Calculated properties

Au₃AsS₃ [R3c] by r2SCAN → hole mass (harmonic mean over directions) 0.800 m_e
Ga₂ZrScGe₂(010) surface [Amm2], 5.8 Å slab by LDA (remark: doubtful: it includes the strain energy of another functional's geometry) → surface energy 1.5 J/m2
ordered W₀.₅Mo₀.₅Ge₀.₅Si₁.₅ [Cm], Ga_Ge defect, dopant: Ga, 16.7% by PBEsol → density of states within about 0.4 eV of the Fermi level 0.195 states/eV per atom
AlSc₅N₆(100) surface [C2/m], 20.1 Å slab by LDA → electron affinity 3.7 eV
ordered Mg₀.₅Zn₀.₅Cl₂ [P2/m] by LDA → calculated band gap 4.1 eV
ordered Si₀.₅Ge₁.₅N₂O [P1], neutral V_N defect (site 1 of 4), 30-atom host supercell by PBEsol → largest spin moment on one atom 0.252 μB
Cd₂CaAs₂(112̄0) surface [P3̄m1], 6.7 Å slab by HSE06@PBE → electron affinity 4.0 eV
Bi₂CaO₄ [Imma], Si_Bi defect (4-fold site), on 1 of 8 sublattice sites by PBE (remark: doubtful) → net spin moment of the cell 0.056 μB, largest spin moment on one atom 0.006 μB
ordered Ta₀.₅Nb₀.₅P₂(010) surface [Cm], 9.7 Å slab by PET-MAD-S 1.6 (machine-learned potential) → surface energy 2.0 J/m2
NbTi3C2Si2 [Pmm2], neutral Si-on-Nb antisite, 32-atom cell by LDA → density of states within about 0.4 eV of the Fermi level 0.576 states/eV per atom
ordered W₀.₂₅Mo₀.₇₅S₀.₂₅Se₁.₇₅ [P3m1], I_Se defect (site 1 of 7), on 1 of 21 sublattice sites by PET-OMat-S+D3(BJ) (machine-learned potential) → substitution energy 1.0 eV
MoTiTe₄, sheet by r2SCAN → density of states within about 0.4 eV of the Fermi level 0.639 states/eV per atom